## reaction Zr(N(CH3)2)4* → Zr(N(CH3)2)3* + N(CH3)2* on Al-terminated D023-ZrAl3(110)
RPBE//rev-vdW-DF2 results
remark: this method puts whole depositions too far uphill
reaction energy (each species adsorbed separately): -1.29 eV

## amorphous Si3N4 with 4.3 F and 4.3 NH per nm², etch step (*N)2(*NH)SiF + HF(g) + H2O(g) → (*N)(*NH)SiF2 + *NH + H2O(g) (HF breaking the Si-N back bond (to *N), with H2O as the proton's relay), at the Si that starts bonded to F at 1.59, N at 1.69, N at 1.80 and N at 1.84 Å, whose 1.80 Å bond breaks, 1.16 nm² cell
rev-vdW-DF2//r2SCAN+rVV10 results
remark: not checked against measurements; its edge-sharing tetrahedra may be unusually reactive; one patch of a glass that a learned potential made; one site of one small amorphous model; the surface is metastable, as it has a lower form
reaction energy (from the separated reactants to the adsorbed products, before desorption): -0.56 eV

## the reaction AlH(CH3)2* → AlH(CH3)* + CH3* on Al-terminated γ-TiAl(110) precovered with 4.4 N(CH3)2 per nm², 1.37 nm² cell
rev-vdW-DF2 results
remark: this method puts whole depositions too far uphill; the layer rearranges into a higher form than its reference, and a lower one may exist; an adsorbed state may be short-lived
reaction energy (each species adsorbed separately): -0.86 eV

## hydroxylated MgO(111) with 13.1 bridging OH per nm², etch step *Mg + *OH + HF(g) + HF(g) → *Mg-F + HF(g) + H2O(g) (HF turning OH into H2O, with a second HF as the proton's relay), 0.91 nm² cell
HSE06-D3(BJ)//r2SCAN+rVV10 results
remark: not checked against measurements
reaction energy (from the separated reactants to the separated products, at the best site found): -0.88 eV

## reaction IrCp(CO)2* → Ir(CO)2* + (Cp)* on Ir(100)
optB88-vdW//rev-vdW-DF2 results
remark: this method puts whole depositions too far uphill; an adsorbate's ring lies on the surface, and has nearly left its metal
reaction energy (each species adsorbed separately): -0.70 eV

## reaction AlH2(Me-amd)* → AlH(Me-amd)* + H* on Al/Ru-terminated RuAl(110), Me-amd: N,N'-dimethylacetamidinate
optB88-vdW//rev-vdW-DF2 results
remark: this method puts whole depositions too far uphill
reaction energy (each species adsorbed separately): 0.09 eV

## amorphous phosphosilicate with a 1:8 phosphorus-to-silicon atom ratio (represented by Si32P4O74), reaction P-O + CH3OH → P-OCH3 + H-O of one molecule with one P-O bond, mean over 3 typical bonds
r2SCAN+rVV10 results
remark: this method missed its lab check on reaction energies; the glass is a bond-switching model; at some sites the search may have missed a lower form
reaction energy (from the free gas and the empty glass, negative if favourable): 0.32 eV

## decomposition of adsorbed MoBr2 to adsorbed MoBr and adsorbed Br on the silicon-terminated (10-11) face of hexagonal MoSi2
optB88-vdW//rev-vdW-DF2 results
remark: this method puts whole depositions too far uphill; the surface itself rearranges
reaction energy (each species adsorbed separately): -0.36 eV

## reaction Si3H8* → SiH3SiH2SiH2* + H* on Si-terminated PtSi(011) (axes b < a < c) precovered with 3.8 CH2CHCH2 per nm², 1.58 nm² cell
r2SCAN+rVV10//rev-vdW-DF2 results
remark: not checked against measurements
reaction energy (each species adsorbed separately): -0.56 eV

## amorphous Si2N2O with 1.7 NH2, 3.4 OH and 3.4 NH per nm², etch step (*N)(*O)2Si(NH2) + H2O(g) → (*N)(*O)Si(NH2)(OH) + *OH (H2O breaking the Si-O back bond), at the Si that starts bonded to O at 1.63, O at 1.64, N at 1.71 and N at 1.72 Å, whose 1.63 Å bond breaks, 1.18 nm² cell
rev-vdW-DF2//r2SCAN+rVV10 results
remark: not checked against measurements; its edge-sharing tetrahedra may be unusually reactive; one patch of a glass that a learned potential made; one site of one small amorphous model; the surface is metastable, as it has a lower form
reaction energy (from the separated reactants to the product): 0.28 eV

## the reaction Si(CH3)2* → SiCH3* + CH3* on Al/Cu-terminated θ-CuAl2(101)
rev-vdW-DF2 results
remark: not checked against measurements
reaction energy (each species adsorbed separately): 0.18 eV

## the reaction SiH2Cl2* → SiHCl2* + H* on Ni/Si-terminated NiSi(111) precovered with 1.9 (Cp) per nm², 1.54 nm² cell
RPBE//rev-vdW-DF2 results
remark: not checked against measurements; an adsorbed state may be short-lived
reaction energy (each species adsorbed separately): -1.29 eV

## GaF3(01-12) with an extra GaF3 formula unit, ligand transfer F* + Hhfac → hfac* + HF, which hands hfac to the added Ga atom (originally bonded to 6 F), 2.01 nm² cell
ωB97M-V//r2SCAN+rVV10 results
remark: not checked against measurements; a surface atom is also pulled from its site
reaction energy (from the separated reactants to the separated products): -0.40 eV
reaction energy (from the separated reactants to the adsorbed products, before desorption): -0.85 eV
desorption energy of the gaseous product: 0.45 eV

## SiO2(101) surface (α-cristobalite) bearing 4.9 OH/nm² as single silanols, reaction O-SiH2(NHtBu)* + OH → O-SiH2(OH)* + NHtBu (ligand's substitution by a radical; following O-H* + SiH2(NHtBu)2 → O-SiH2(NHtBu)* + tBuNH2; the grafted Si is bonded to one O of the surface), 1.63 nm² cell
rev-vdW-DF2//r2SCAN+rVV10 results
remark: not checked against measurements
reaction energy (from the separated reactants to the separated products): -0.77 eV
reaction energy (from the separated reactants to the separated products, at the best site found): -1.17 eV
reaction energy (from the separated reactants to the adsorbed products, before desorption): -1.66 eV
desorption energy of the gaseous product: 0.89 eV

## elementary step Si3H8* → SiH3SiH2* + SiH3* over the Si termination of Mo3Si(110) in the presence of preadsorbed bromine (7.4 atoms/nm²), 1.35 nm² cell
RPBE//rev-vdW-DF2 results
remark: not checked against measurements; it may split as it lands; the layer rearranges into a higher form than its reference, and a lower one may exist; an adsorbed state may be short-lived
reaction energy (each species adsorbed separately): 2.04 eV

## hydroxylated α-Al2O3(0001), with 15.3 bridging OH per nm², reaction O-H* + O-WCl4* → (O)2WCl3* + HCl (later ligand exchange; following O-H* + WCl5 → O-WCl4* + HCl; the grafted W is bonded to one O of the surface), 1.37 nm² cell
r2SCAN+rVV10 results
remark: not checked against measurements
reaction energy (to the separated products, at the best site found): 0.18 eV

## amorphous sp²-bonded BN, reaction B-N + HBr → B-Br + H-N of one molecule with one B-N bond, at one 1.46 Å bond picked as typical, with the attacked B bonded to 3 N, and the leaving N to 3 B at angles of 121° and 129° to the bond
r2SCAN on r2SCAN+rVV10 geometries results
remark: the same calculation in r2SCAN+rVV10 missed its lab check on reaction energies; the glass is a bond-switching model; the molecule splits at another bond first; the attacked bond doesn't fully break
reaction energy (from the free gas and the empty glass, negative if favourable): 0.66 eV

## fragmentation of surface-bound Al(N(CH3)2)F2 into AlF2 and N(CH3)2 adsorbates on the aluminum-terminated (100) facet of NiAl
rev-vdW-DF2 results
remark: this method puts whole depositions too far uphill
reaction energy (each species adsorbed separately): 0.28 eV

## CH3OH(ads) → CH3O(ads) + H(ads) on Rh(211) at a CH2CHCH2 precoverage of 2.8 nm⁻², 1.07 nm² cell
RPBE//rev-vdW-DF2 results
remark: not checked against measurements
reaction energy (each species adsorbed separately): -0.05 eV

## the reaction Al(Me-amd)(C2H5)2* → Al(C2H5)2* + Me-amd* on Al/Cu-terminated η2-CuAl(001) (axes b < c < a), Me-amd: N,N'-dimethylacetamidinate
optB88-vdW//rev-vdW-DF2 results
remark: this method puts whole depositions too far uphill
reaction energy (each species adsorbed separately): -0.12 eV

## decomposition of CHCCHCC* to CCCHCC* + H* on the Al/Co termination of CoAl(110) in the presence of preadsorbed aluminum (14.3 atoms/nm²), 0.91 nm² cell
optB88-vdW//rev-vdW-DF2 results
remark: not checked against measurements; the surface itself rearranges
reaction energy (each species adsorbed separately): 0.08 eV

## the reaction PtF6* + Si* → PtF5* + SiF* on Pt(111)
r2SCAN+rVV10//rev-vdW-DF2 results
remark: this method puts whole depositions too far uphill
reaction energy (each species adsorbed separately): -2.93 eV

## the reaction Ti(N(CH3)2)2Cl* → Ti(N(CH3)2)Cl* + N(CH3)2* on N/Ti-terminated TiN(100)
RPBE//rev-vdW-DF2 results
remark: this method puts whole depositions too far uphill
reaction energy (each species adsorbed separately): 0.52 eV

## OH/H-terminated Si(100)-(2×1) (one of each per dimer, all OH on the same side of the dimer row), reaction O-H* + O-InMe2* → (O)2InMe* + CH4 (later ligand exchange; following O-H* + InMe3 → O-InMe2* + CH4; the grafted In is bonded to one O and one OH of the surface), 1.18 nm² cell
HSE06-D3(BJ)//r2SCAN+rVV10 with a ωB97M-V cluster correction results
remark: not checked against measurements
reaction energy (to the separated products): 0.08 eV
reaction energy (to the adsorbed products, before desorption): -0.14 eV
desorption energy of the gaseous product: 0.22 eV

## reaction Ti(N(CH3)2)2Cl2* → Ti(CH3NCH2)(N(CH3)2)Cl2* + H* on Si/Ti-terminated Ti5Si3(0001)
optB88-vdW//rev-vdW-DF2 results
remark: this method puts whole depositions too far uphill; the program warned about an electronic state
reaction energy (each species adsorbed separately): -1.10 eV

## Ge(111) whose top-layer Ge atoms each carry one Br, etch step (*Ge)3GeBr + NH3(g) → (*Ge)3Ge(NH2) + HBr(g) (NH3 replacing Br), 1.25 nm² cell
rev-vdW-DF2//r2SCAN+rVV10 results
remark: not checked against measurements; other bonds change too
reaction energy (from the separated reactants to the separated products): 0.76 eV
reaction energy (from the separated reactants to the adsorbed products, before desorption): 0.43 eV
desorption energy of the gaseous product: 0.33 eV

## HCOOH(ads) → HCOO(ads) + H(ads) on Mo(110) at an I precoverage of 5.3 nm⁻², 1.12 nm² cell
optB88-vdW//rev-vdW-DF2 results
remark: not checked against measurements
reaction energy (each species adsorbed separately): -1.18 eV

## reaction CO* → C* + O* on Si-terminated TaSi2(10-12) precovered with 5.9 O per nm², 1.53 nm² cell
RPBE//rev-vdW-DF2 results
remark: not checked against measurements; the surface itself rearranges
reaction energy (each species adsorbed separately): -1.03 eV

## splitting of surface-bound SiHCl3 into adsorbed SiHCl2 and one chlorine adatom on the silicon-terminated (10-12) face of NbSi2 precovered with 16.3 fluorine atoms per square nanometer, 1.53 nm² cell
r2SCAN+rVV10//rev-vdW-DF2 results
remark: not checked against measurements; the surface itself rearranges; the layer rearranges into a higher form than its reference, and a lower one may exist; an adsorbed state may be short-lived; the layer has a lower arrangement that the search missed; may include a further rebuilding of the surface
reaction energy (each species adsorbed separately): 1.75 eV

## fluorinated tetragonal (rutile) SnO2(110) with surface densities of 4.7 nm⁻² terminal F and 4.7 nm⁻² bridging F, etch step *SnF2 + HCl(g) → *SnF2-Cl + H (on 1 O) (HCl splitting its H-Cl bond), at a site with one Sn that starts bonded to O at 2.02, O at 2.02, O at 2.03, O at 2.03, F at 2.08 and F at 2.08 Å, 1.29 nm² cell
RPBE//r2SCAN+rVV10 results
remark: not checked against measurements; sensitive to the slab's thickness
reaction energy (from the separated reactants to the product): 1.80 eV

## the reaction Ni(CH3CH(CH3)NC(CH3)NC(CH3)CH3)(iPr-amd)* → Ni(iPr-amd)* + CH3CH(CH3)NC(CH3)NC(CH3)CH3* on Al-terminated Ni2Al3(10-11), iPr-amd: N,N'-diisopropylacetamidinate
r2SCAN+rVV10//rev-vdW-DF2 results
remark: this method puts whole depositions too far uphill
reaction energy (each species adsorbed separately): -1.32 eV

## (0001)-oriented InN with a surface that is 2×2 reconstructed with N adatoms and otherwise covered by adsorbed hydrogen, reaction CH3* + H* → CH4(g) (recombinative desorption) at an adatom and the nearest rest atom (N-CH3 and In-H), 1.30 nm² cell
RPBE//r2SCAN+rVV10 results
remark: not checked against measurements; a structure isn't fully relaxed
reaction energy (to the separated products): 0.92 eV
desorption energy of the gaseous product: -0.13 eV